r2SCAN predicts that Cs3 O4 V1 (Pnma, no. 62) has a ΔEf of -2.4 eV per atom.
r2SCAN predicts that Cu2 Rh1 Zn1 (I-4m2, no. 119) has a ΔEf of -0.2 eV per atom.
r2SCAN gives La1 P1 Pd1 (P-6m2, no. 187) a ΔEf of -1.4 eV per atom.
r2SCAN+rVV10 gives Cl1 Ra2 Sb1 (R-3m, no. 166) a ΔEf of -1.8 eV per atom.
r2SCAN predicts that Ta3VGe2C2 (P3m1) has a ΔEf of -0.5 eV per atom.
r2SCAN gives Cl5 Ga1 Na4 (C2/m, no. 12) a ΔEf of -1.8 eV per atom.
r2SCAN predicts that Ni1 Pt9 Zn2 (P4/mmm, no. 123) has a ΔEf of -0.3 eV per atom.
r2SCAN+rVV10 predicts that C₃₂H₃₂N₂O₂ (P-1, no. 2) has a ΔEf of -0.1 eV per atom.
r2SCAN+rVV10 predicts that C12H12Br2CdN2O2 (P-1) has a ΔEf of -0.2 eV per atom.
r2SCAN gives In8 Sn1 (I4/mmm, no. 139) a ΔEf of 0.0 eV per atom.
r2SCAN predicts that Ca1 Ge6 Rh4 (I-42m, no. 121) has a ΔEf of -0.6 eV per atom.
r2SCAN+U predicts that As1 Ni1 O6 Pt2 (C2/c, no. 15) has a ΔEf of -0.9 eV per atom.